Crystal & Space group & System & Method & Remark & Result & expt. \\
\hline
CoNiSi$_2$ & Pmm2 & - & GGA-PBE & - & volume 11.5 Å³/atom & - \\
As$_4$P$_3$Br$_3$ & Cm & two-dimensional crystal, 2 layers thick & HSE06@PBE & - & calculated band gap 1.20 eV & - \\
WZrSeTe3 & P3m1 & Nb substituting for Zr, 1 in 4 & rev-vdW-DF2 & - & lattice constant a 3.629 Å; lattice constant c 13.83 Å; mean distance from the doped site to its 6 nearest neighbours 2.720 Å; change in volume per atom -1.610 % & - \\
Si$_3$GeSn$_2$ & Imm2 & (1 0 0) face, d$_{slab}$ = 4.2 Å, hydrogen termination & GGA-PBE & - & surface energy relative to the bulk and H2 molecules 0.235 J/m² & - \\
GaInAlN$_3$ & C2/m & - & optB88-vdW & - & energy of formation -0.51 eV/atom & - \\
WMoGe2Si2 & Amm2 & - & r²SCAN+SOC & - & density of states within about 0.2 eV of the Fermi level 0.108 states/eV per atom & - \\
rutile ZnF2 & P42/mnm & - & HSE06@PBE & - & calculated smallest direct gap 5.983 eV & band gap = 7.0 eV \\
L12 Au3Ni & Pm-3m & (111) surface, 4.6 Å film & GGA-PBEsol & - & surface energy 1.15 J/m2 & - \\
NiFe & Pmmn & (1 0 0) face, 5.0 Å slab & r²SCAN & doubtful: it includes the strain energy of another functional's geometry & surface energy 2.43 J/m2 & - \\
AgAlSb$_4$O$_{12}$ & P2/m & neutral Sb vacancy defect (site 1 of 2), 36-site supercell & GGA-PBE & doubtful & density of states within about 0.4 eV of the Fermi level 0.412 states/eV per atom & - \\
TiSiO$_4$ & C2/m & neutral O vacancy defect (next to 3 Si), vs. pure elements, 36 atoms/cell & MACE-MPA-0 (machine-learned potential) & - & defect formation energy 3.09 eV & - \\
FeCoNi & P3m1 & +1.5% biaxial strain in the (0001) plane & GGA-PBE & - & lattice constant a 2.536 Å; lattice constant c 6.132 Å & - \\
Ga$_2$AlN$_3$ & P3m1 & (11$\bar{2}$0) face, 6.3 Å slab & GGA-PBEsol & - & ionization energy 5.83 eV & - \\
Zn$_2$C & Pnnm & Co-for-Zn substitution, site fraction 1/16 & MACE-MPA-0 (machine-learned potential) & - & substitution energy -0.10 eV & - \\
ordered Hf$_{0.5}$Ti$_{0.5}$GeSi & C2 & (1 0 0) face, 8.7 Å slab & revPBE & - & work function 3.97 eV & - \\
PbSiAsSb & R3m & two-dimensional crystal, 2 layers thick & MS2 & doubtful & work function 5.05 eV & - \\
BiSb & P2$_1$/m & (0 1 0) face, 11.2 Å slab & rVV10 & - & ionization energy 4.62 eV & - \\
SiO$_2$ & - & (001) thin film, t ≈ 9 Å, outermost O atoms replaced with Se & HSEsol & - & calculated band gap 3.50 eV & - \\
TaNb3N4 & P-6m2 & Hf substituting for Nb (site 2 of 2), 1 in 12 & LDA & doubtful & density of states within about 0.4 eV of the Fermi level 0.181 states/eV per atom & - \\
ordered Ta$_{0.75}$Nb$_{0.25}$S$_2$ & - & Se-for-S substitution (next to 1 Nb and 2 Ta) in a sheet, site fraction 1/24 & GGA-PBEsol & - & work function 5.97 eV & - \\
GaAl3PSbAs2 & Pm & - & r²SCAN+rVV10 & doubtful: it includes the strain energy of another functional's geometry & energy of formation -0.45 eV/atom & - \\
ordered Hf$_{0.5}$Zr$_{0.5}$O$_2$ & P2$_1$/m & (0 1 0) face, 3.6 Å slab & GGA-PBEsol & - & calculated smallest direct gap 3.598 eV & - \\
ordered Sc$_{0.5}$Al$_{0.25}$In$_{0.25}$N & Pmm2 & - & LAK & doubtful & hole mass (harmonic mean over directions) 0.618 m_e & - \\
ordered W$_{0.5}$Mo$_{0.5}$Te$_{0.5}$S$_{1.5}$ & - & two-dimensional crystal & GGA-PBEsol & doubtful & electron affinity 4.72 eV & - \\